Calculated properties

PBE0+SOC predicts that SrZrBi2O8 (C2/m, monoclinic) has a calculated direct band gap of 2.479 eV.

PET-OMat-S (machine-learned potential) gives MoSi2C3 (P3m1, trigonal) (remark: without LO-TO splitting) a highest optical phonon frequency at Γ of 800 cm-1.

WC predicts that VIr2Ni2 (C2/m, monoclinic) has a calculated VBM–CBM gap of 0.00 eV.

r2SCAN meta-GGA gives SrGa3 (R-3m, rhombohedral) a DOS near E_F (about ±0.2 eV) of 0.293 states/eV per atom, a ⟨v_F⟩ of 8.037 10⁵ m/s, a direction-averaged Drude plasma frequency of 4.781 eV, an ω_p (basal plane) of 5.021 eV, an ω_p ∥ c of 4.259 eV and a mean ρ_0 × λ over crystal directions of 18.82 10⁻¹⁶ Ω m².

GW (G0W0@r2SCAN) gives cotunnite HfO2 (Pnma, orthorhombic) a calculated VBM–CBM gap of 4.89 eV. When HfO2 (amorphous) is measured, the band gap is 5.7 eV (electron energy loss spectroscopy).

MACE-MPA-0+D3(BJ) (machine-learned potential) gives SnZr2Se3S3 (P1, triclinic) a lowest zone-centre optic mode frequency (negative when imaginary) of 52.90 cm-1.

r2SCAN meta-GGA gives YO2 (Amm2, orthorhombic) a highest phonon frequency at q = 0 for the cell used in the calculation of 838.8 cm-1.

PET-OMat-S (machine-learned potential) gives AgAuAl2O4 (P-6m2) (+2% uniaxial strain along [0001]) a strain-induced change in total energy of 5.805 meV/atom and a σ_uniaxial (tensile > 0) of 7.958 GPa.

mBEEF gives NiCu (Pmma, orthorhombic) (remark: doubtful: it includes the strain energy of another functional's geometry) an enthalpy of formation of 0.09 eV per atom.

AM05 predicts that TiSi3C4 (R3m, rhombohedral) has an electron effective mass m* of 0.92 m_e.

r2SCAN meta-GGA predicts that CaCr2As2 (P-3m1, trigonal) (remark: not the ground state) has an enthalpy of formation of -0.67 eV per atom.

PET-OMat-S (machine-learned potential) gives Sc2AsN (P4/mmm, tetragonal) (remark: without LO-TO splitting) a highest optical phonon frequency at Γ of 378 cm-1.

r2SCAN+rVV10 gives CdZn4Te5 (P3m1, trigonal) a cell volume per atom of 29.4 Å³ per atom.

PET-OMAD-S (machine-learned potential) gives Mn3Fe (Pm-3m) a G_Hill of 124.2 GPa, an isotropic Young's modulus in the Voigt–Reuss–Hill (VRH) scheme of 324.6 GPa, a highest phonon frequency at q = 0 for the cell used in the calculation of 221.3 cm-1, a ΔE_mix vs. Fm-3m Fe and Fm-3m Mn of -25.06 meV/atom, a Poisson's ratio from the Hill-averaged bulk and shear moduli of 0.306 and a polycrystalline P-wave velocity of 7.049 km/s.

PBEsol+U gives Au2HgSiTe4 (I-42m, tetragonal) a G_Hill of 15.72 GPa, an isotropic Young's modulus in the Voigt–Reuss–Hill (VRH) scheme of 43.07 GPa, an elastic stiffness constant C11 of 69.38 GPa, an elastic stiffness constant C12 of 47.64 GPa, an elastic stiffness constant C13 of 49.64 GPa and an elastic stiffness constant C33 of 63.04 GPa.

MEAM (force field) predicts that CoMn3Ni4 (P4/mmm) (+1.6% uniaxial strain along [110]) (remark: not the ground state; without LO-TO splitting) has a highest optical phonon frequency at Γ of 289 cm-1.